Calculated properties

Formula & Space group & System & Theory & Remark & Result \\
\hline
isolated system of one neutral barium atom and one neutral lead atom & - & lowest-lying state found, unrestricted orbitals & scalar-relativistic LDA & unlike r2SCAN's & number of unpaired electrons (n$_{α}$ − n$_{β}$) at r = 0.7 Å 4 \\
interstitial O in a non-crystalline In-Ga-Zn mixed oxide (In:Ga:Zn = 3:1:2 by moles of metal) & - & site forming a peroxide in charge state 0, one O bonded to Ga (1.86 Å) and In (2.27 Å), the other to Zn (2.02 Å) and In (2.32 Å) & HISS & a learned potential made the glass; not checked against measurements, and a related check on crystals missed; a single hole may be bound too weakly; one site in one model & effective U of the defect -1.01 eV \\
reaction Al(CH3CH(CH2)CH3)3Cl* + Cu* → Al(CH3CH(CH2)CH3)2Cl* + Cu(CH3CH(CH2)CH3)* on Al-terminated θ-CuAl2(001) & - & - & harmonic transition-state theory on optB88-vdW//rev-vdW-DF2 & the same calculation in rev-vdW-DF2 missed its lab check on barriers; the surface itself rearranges; the saddle is only one stage's, and another may be higher; DFT didn't follow the whole path; the saddle is mainly another motion than the bond's breaking & lg(k$_{f}$/s⁻¹) at 200 °C, site-normalised, unit coverages 7.8; lg(k$_{f}$/s⁻¹) at 300 °C, site-normalised, unit coverages 8.8; lg(k$_{f}$/s⁻¹) at 400 °C, site-normalised, unit coverages 9.5 \\
bare Co(0001) & - & surface Co atom (bonded to H and 9 Co, and to As of the adsorbate; 0.1 Å above the adsorbate-free surface's top heavy atom) beside reacted AsH3 (split into As (on Co) and 3 × H (on Co)), coverage 1.19 per nm² & r2SCAN+rVV10 & other products may be lower & Co-H bond distance 1.74 Å; minimum bond distance r$_{min}$(Co–Co) 2.46 Å; Co-Co bond length (max) 2.50 Å; bond length between surface Co and adsorbate As 2.43 Å \\
MoCl$_{5}$ on O-terminated TiN(111), with a full O layer occupying the next N layer's sites & - & adsorbed without dissociation, 1.08/nm² & rev-vdW-DF2 & not checked against measurements; an idealized termination; a bond of the surface opens & adsorption energy, negative when adsorption is favourable -1.29 eV \\
SnCl$_{4}$ + SiH$_{3}$ → SnCl$_{3}$ + SiH$_{3}$Cl (abstraction, gas phase) & - & - & ωB97X-D3(BJ) & - & Hirshfeld charge of Sn in the first product 0.51 e; d(Si–Cl) of the new bond in the second product 2.05 Å; MBO(Si–Cl) for the new bond in the second product 1.13; net charge on Si in the second product from Hirshfeld population analysis 0.34 e \\
CF$_{3}$ on the hydroxylated ($\bar{1}$11) facet of monoclinic-phase ZrO$_{2}$ bearing 4.5 bridging OH nm⁻² & - & adsorbed without dissociation, 0.75/nm² & HSE06-D3//r2SCAN+rVV10 & not checked against measurements; the gap nearly closes, so it's sensitive to the cell and method; a bond of the surface opens & adsorption energy, negative when adsorption is favourable -1.17 eV \\
diamond cubic Si & Fd-3m & In on Si's site next to interstitial Fe, charge 0, spin 3/2, about C2v symmetry, nucleus: Si with 4 Si at 2.35 to 2.39 Å and 1 Fe at 2.81 Å, 2.81 Å from the atom with the most spin & DFT-HSE06 & the isotropic part lacks core polarization & eigenvalue of A(²⁹Si) closest to zero -2.56 MHz; ²⁹Si hyperfine parameter A$_{2}$ (principal values ordered by magnitude) -4.67 MHz; largest-magnitude principal value of the ²⁹Si hyperfine tensor -5.29 MHz \\
baddeleyite-type hafnia & - & Lu incorporated on the Hf sublattice, spin-polarized, total moment 2 μB at charge state +1 and 1 μB at charge state 0 & DD-r2SCAN & the same atoms are lower as another defect & offset ΔQ of the potential energy curve minima for charge states +1 and 0 3.26 amu^½ Å; maximum atomic displacement between charge states +1 and 0 0.16 Å \\
amorphous Al$_{2}$O$_{3}$ surface bearing 7.2 OH groups per nm² & - & inhibitor layer of pivalic acid (bound by tBuCOOH + OH* → C5H9O2* + H2O), 1.11 nm² supercell & ωB97M-V//r2SCAN+rVV10 & r2SCAN+rVV10 missed its lab check on layers' densities and losses; one patch of a glass that a learned potential made; the slab has a lower form & differential adsorption reaction energy per molecule, 0 → 0.9 molecules/nm² (negative = exothermic) -1.12 eV; differential adsorption reaction energy per molecule, 0.9 → 1.8 molecules/nm² (negative = exothermic) -0.68 eV; differential adsorption reaction energy per molecule, 1.8 → 2.7 molecules/nm² (negative = exothermic) -0.51 eV; differential adsorption reaction energy per molecule, 2.7 → 3.6 molecules/nm² (negative = exothermic) -0.36 eV; differential adsorption reaction energy per molecule, 3.6 → 4.5 molecules/nm² (negative = exothermic) 1.84 eV \\
O adsorbed on clean Cu(110), coverage 1.4 nm⁻² & - & 0.72 nm² surface cell & r2SCAN+rVV10 & this method missed its lab check on level shifts & electron work function 4.75 eV; modification-induced work function change, ΔΦ 0.21 eV \\
c-[C(C(C)(CH$_{3}$))CCC(CH$_{2}$)CHCH]* + O* → c-[C(C(C)(CH$_{3}$))CCC(CH)CHCH]* + OH* on Ru(0001) & - & - & RPBE//rev-vdW-DF2 & - & activation energy E$_{a}$ (reference: reactants adsorbed separately) 1.54 eV \\
sinoite (disilicon dinitride oxide) & - & Ru incorporated on the Si sublattice & DD-RSH-CAM & a further charge may be stable; the carriers may be the host's own; a charge may not be stable & highest stable charge state 2 e; q$_{min}$ (lowest stable charge state) -4 e \\
amorphous indium gallium zinc oxide with an atomic ratio of In:Ga:Zn = 1:2:1 & - & O atom (bonded to 2 In and 2 Ga; 2.93 Å from the defect) at interstitial H (charge -1; as H on metal; nearest metals In at 1.8 Å, Ga at 2.2 Å, Ga at 2.7 Å, Zn at 3.1 Å and In at 3.1 Å) & DFT-r2SCAN & not checked against measurements; a learned potential made the glass; usually not the lowest form at this charge; without the cell's charged background, about 0.2 eV higher per unit of positive charge; with the core hole its sign may differ & initial-state ΔBE(O 1s) vs. the O mean in the defect-free film 0.62 eV; defect-induced initial-state shift in the O 1s binding energy of the same atom -0.06 eV \\
gas-phase reaction Bi(NHMe)3 → BiH(NHMe)2 + HN=CH2 & - & - & ωB97M-V//PBE0-D3(BJ) & not checked against measurements & enthalpy of activation, ΔH‡, at T = 298 K for one step 186.1 kJ/mol; single-step Gibbs free energy barrier at 298 K and 1 bar 186 kJ/mol; single-step Gibbs free energy barrier at 500 K and 1 bar 187 kJ/mol; single-step Gibbs free energy barrier at 700 K and 1 bar 188 kJ/mol \\
a-AlN & - & reaction Al-N + H2 → Al-H + H-N of one molecule with one Al-N bond, for one 1.97 Å Al–N linkage taken as typical, its attacked Al having 4 bonds to N and its outgoing N bridging 4 Al at 89°, 107° and 112° to the linkage & r2SCAN on r2SCAN+rVV10 geometries & the same calculation in r2SCAN+rVV10 missed its lab check on reaction energies; a learned potential made the glass; other bonds change too; the search is unsure in glasses with a metal & energy of the product minus that of the free molecule plus the empty glass 1.03 eV \\
bare Rh(111) & - & O atom (bonded to C; O-C 1.19 Å) of intact adsorbed dicobalt hexacarbonyl tert-butylacetylene, coverage 1.01 per nm² & PBEsol ΔSCF on r2SCAN+rVV10 geometries & its lab check passed, but had no case like this; at best metastable, as a reacted form is lower & Fermi-referenced O 1s XPS binding energy calibrated to a single measured peak 531.33 eV \\
post-reaction complex of the ligand exchange MoO$_{2}$Br$_{2}$ + Al(C$_{2}$H$_{5}$)$_{3}$ → MoO$_{2}$(C$_{2}$H$_{5}$)Br + Al(C$_{2}$H$_{5}$)$_{2}$Br in the gas phase & - & singlet state & ωB97X-D3(BJ) & - & S − ΣS(free reactants) at 298 K, 1 bar -198.7 J/(mol K); O···Al separation in the additional bonding contact between the reactants 1.88 Å; Mayer bond order (MBO) of the additional O–Al bond linking the reactants 0.59; Hirshfeld group charge Q of the atoms originating from the first reactant -0.04 e \\
gas-phase dissociative electron attachment e⁻ + IrMeCl2 → IrMeCl⁻ (rearranged) + Cl & - & - & CCSD(T)//ωB97X-D3(BJ) & not checked against measurements; a ground state's spin is unsure & 0 K thermochemical limit for the reaction 0.91 eV \\
otherwise H-covered 4H-SiC(11-20) & - & reaction N2(g) → N2* (addition to dangling bonds; one N atom bonds to each site) at two top atoms that surface each other across a trough (bare Si and bare C), 1.07 nm² cell & RPBE//r2SCAN+rVV10 & not checked against measurements & energy of the product relative to the separated reactants 0.08 eV \\
interstitial H in amorphous In-Ga-Zn oxide (In:Ga:Zn = 4:2:3) & - & charge +1, as a hydroxyl whose O is bonded to Zn at 2.09 Å, In at 2.18 Å, In at 2.34 Å, with the next O 1.71 Å from H & DFT-r2SCAN & a learned potential made the glass; this method's wavenumbers just missed their lab check & harmonic O-H stretching frequency 3140 cm⁻¹; interatomic distance of the O–H bond 0.994 Å; Bader charge on H 0.61 e \\
isolated system of one neutral titanium atom and one neutral lead atom & - & b = 0 trajectory on the lowest electronic state found, as a function of relative translational energy & scalar-relativistic r2SCAN & not checked against measurements; r2SCAN's free Ti atom has a configuration that isn't the lowest in CCSD(T); lacks spin-orbit coupling, which matters here & distance of closest approach at 1 eV 2.082 Å; distance of closest approach at 3 eV 1.952 Å; distance of closest approach at 10 eV 1.720 Å; distance of closest approach at 30 eV 1.465 Å; distance of closest approach at 100 eV 1.162 Å \\
Si-C cleavage by HF$_{2}$⁻(aq) in Si(CH$_{2}$SiH$_{3}$)(OH)$_{2}$-CH$_{2}$SiH$_{3}$ (cluster model for SiC or SiCO) & - & with 3 extra explicit water molecules and 1 M etchant, via an associative route & PBE0-D3(BJ)/SMD//B3LYP-D4 & this method missed its lab check; the change with temperature is unreliable & log10 of the Eyring rate constant per bond (s⁻¹) at 80 °C and 1 M etchant -10.7 \\
amorphous SiO2 with 4.1 OH per nm² & - & reaction O-H* + SiH2(NEt2)2 → O-SiH2(NEt2)* + HNEt2 (SiH2(NEt2)2 = bis(diethylamino)silane), 1.45 nm² cell, gas at 10 Pa & transition-state theory on ωB97M-V//r2SCAN+rVV10 & not checked against measurements; one patch of a glass that a learned potential made; the reference surface relaxed to a lower form; the slab has a lower form & lg(k$_{des}$/s⁻¹) for gaseous product desorption, T = 250 °C 12.5 \\
5-layer stack of WS2 in AbA BcB CaC AcA CbC stacking & - & site letters run upward through the stack, cations lowercase and anions uppercase & optB86b-vdW & not checked against measurements & energy of the valence band top measured from the vacuum level above -5.401 eV; conduction band edge with respect to the vacuum level above the slab -4.306 eV \\
amorphous indium gallium zinc oxide with an atomic ratio of In:Ga:Zn = 2:1:2 & - & Ga atom (bonded to 5 O; 3.65 Å from the defect) at an O vacancy holding two H (charge +2; as one H on metal and a hydroxyl; the missing O was bonded to 1 In, 1 Ga and 2 Zn; nearest metals Zn at 1.8 Å, Zn at 2.0 Å, Ga at 2.2 Å, In at 2.9 Å and Zn at 3.3 Å) & DFT-r2SCAN & such values missed their lab check; a learned potential made the glass & ⁷¹Ga C_Q -15.2 MHz; electric-field-gradient (EFG) asymmetry η 0.34 \\
free-standing (001) slab of tetragonal (P42/nmc) Hf$_{0.5}$Zr$_{0.5}$O$_{2}$ with 6 cation layers & - & indexed with a = 3.6 Å, b = 3.6 Å, c = 5.2 Å, alternating Hf/Zr layers, coverage of 1 H$_{2}$O per 26 Å² surface cell on each side & r2SCAN+rVV10 & not checked against measurements; the film left that phase as it relaxed, and what it became depends on the search; sensitive to the arrangement of H & mean cation–O bond length for 2-coordinate O on the higher-vacuum-level side 2.00 Å; average Bader charge of O bonded to 2 cations at the surface with the higher vacuum level -1.24 e; mean cation–O bond length for 3-coordinate O on the higher-vacuum-level side 2.14 Å; average Bader charge of O bonded to 3 cations at the surface with the higher vacuum level -1.35 e; mean bond distance of OH bridging 2 cations on the side with the higher vacuum level 2.16 Å; avg. Bader charge of 2-fold cation-coordinated OH on the slab face with higher E$_{vac}$ -0.68 e \\
wz-AlN:Mg,Ta with 25% Mg and 12.5% Ta as percentages of all cation sites & - & (0001) film, -2% biaxial strain, Al$_{30}$Mg$_{12}$Ta$_{6}$N$_{48}$ SQS cell, homogeneous polarization switching via the h-BN-like structure & r2SCAN+rVV10 & not checked against measurements & polarization switching barrier 373.5 meV per formula unit; energy of the switched state relative to the initial state, with the dopant sites unchanged -0.8 meV per formula unit; P$_{s}$ = ΔP/2 along the c axis 133.1 μC/cm² \\
wurtzite Al0.67Sc0.33N with Lu on 12.5% of the cation sites & - & stress-free, one quasi-random Al26Sc16Lu6N48 cell & HSE06 on r2SCAN+rVV10 geometries & this method missed its lab check & computed band gap E$_{g}$ (counting any defect levels) 4.27 eV \\
MgGa & I4$_{1}$/a & DFT-r2SCAN optimised crystal structure & DFT-r2SCAN & - & ⟨v$_{F}$⟩ 8.43 ×10⁵ m/s \\
amorphous InGaZnO$_{4}$ & - & Ga atom (neighbours O at 1.84, 1.84 and 1.86 Å; nearest metal Zn at 2.80 Å; 1.63 Å from the defect) with the most spin in its sphere at an O vacancy (charge +1; the missing O was bonded to 2 Ga and 2 Zn; nearest metals Ga at 1.6 Å, Zn at 1.9 Å, Zn at 2.4 Å, Ga at 2.4 Å and Zn at 3.5 Å) & LAK on r2SCAN geometries & a learned potential made the glass; this form is never the stable one in HSE06 & l = 0 component of the spin population in the atom's PAW augmentation sphere 0.058 electrons; p contribution to the atom's net spin in its projector augmented-wave (PAW) sphere 0.086 electrons; atomic d spin population ρ$_{d}$ within the PAW radius 0.011 electrons \\
SiCl$_{4}$/InAs(110) adsorption system with a bare substrate & - & coverage 0.64 per nm², reacted: split into SiCl3 (on As) and Cl (on In), 1 Si-Cl bond opened & RPBE-D3//r2SCAN+rVV10 & the same calculation in r2SCAN+rVV10 missed its lab check; other products may be lower & adsorption energy of the reacted state relative to the gas-phase molecule (negative if exothermic) -1.15 eV \\